Crystal, System, Method, Remark, Result
wurtzite AlN with Mg on 16.7% of the cation sites and Hf on 16.7% of the cation sites, "(0001) film at 0% biaxial strain, one quasi-random Al32Mg8Hf8N48 cell", r2SCAN+rVV10, -, "mean Born effective charge of N, ⊥ c -2.63 e; mean Z*∥(N), parallel to c -2.83 e"
"freestanding (001)-oriented Hf0.5Zr0.5O2 thin film 6 cation layers thick, cut from the ferroelectric orthorhombic Pca2_1 phase", "polar axis c, Hf and Zr in alternate planes, at -3% biaxial strain, with 1 × (OH⁻ added on the positive face and H⁺ added on the negative face) per 25 Å² cell", r2SCAN+rVV10, not checked against measurements, average nearest-neighbour bond length in cation plane 1 starting from the polarisation's positive face 2.073 Å; average nearest-neighbour bond length in cation plane 2 starting from the polarisation's positive face 2.117 Å; average nearest-neighbour bond length in cation plane 3 starting from the polarisation's positive face 2.115 Å; average nearest-neighbour bond length in cation plane 4 starting from the polarisation's positive face 2.115 Å; average nearest-neighbour bond length in cation plane 5 starting from the polarisation's positive face 2.114 Å; average nearest-neighbour bond length in cation plane 6 starting from the polarisation's positive face 2.084 Å
surface-hydroxylated m-HfO2(-111) (2.3 OH_t and 2.3 OH_br per nm²), "N atom (in C8H20HfN2; bonded to 2 C and Hf, and to Hf of the surface) of the adsorbed product of the step O-H* + O-Hf(NEt2)3* → (O)2Hf(NEt2)2* + HNEt2 (earlier: Hf(NEt2)4 binds at O-H and loses NEt2 as HNEt2), coverage 0.76 per nm²", HSE06 ΔSCF on r2SCAN+rVV10 geometries, "its lab check passed, but had no case like this; the product may have lower forms", BE(N 1s) relative to E_vac of the surface prior to adsorption (single-line experimental calibration) 402.79 eV
gaseous GeBr4, name: germanium tetrabromide, B2GP-PLYP-D3(BJ)//ωB97X-D3(BJ), -, vertical ionisation energy (VIE) 10.76 eV